Q: What does PBE give for Ba2SnTiO6 (Fm-3m)?
A: The total energy with respect to the Pmm2 structure is -4.10 meV atom⁻¹.

Q: What does r2SCAN give for ordered GeS₀.₂₅Se₀.₇₅ (Pmm2) (remark: doubtful: it includes the strain energy of another functional's geometry)?
A: The E_f is -0.14 eV per atom.

Q: What does LDA (VWN)+SOC give for ordered AlP₀.₅Sb₀.₅ (R3̄m) (remark: doubtful)?
A: The avg. Fermi velocity vF is 9.696 10⁵ m/s.

Task: estimate the HSE06@PBE result for HfO₂ (P4₂/nmc) (-3.6% biaxial strain in the (100) plane).
Answer: calculated band gap 6.16 eV
As measured, unstrained HfO2 (phase not stated) has a band gap of 5.9 eV.

Q: What does SevenNet-0 (machine-learned potential) give for rock salt InN?
A: The maximum phonon frequency at Γ (simulation cell) is 348.3 cm^-1.

Task: estimate the PBEsol result for Ga₆O (R3̄m).
Answer: mean atomic volume 20.4 Å^3/atom

Q: What does PBE+D3(BJ) give for AlBiO₃ (R3̄) (+2.4% biaxial strain in the (0001) plane, other dimensions held)?
A: The ⟨dNN⟩ is 1.973 Å, the shortest bond length from Bi to its first coordination sphere is 2.122 Å and the distance from Bi to its farthest first-shell neighbor is 2.122 Å.

Q: What does LDA give for WSnTe4 (P-6m2) (remark: without LO-TO splitting)?
A: The highest Γ-point phonon frequency is 232 cm^-1.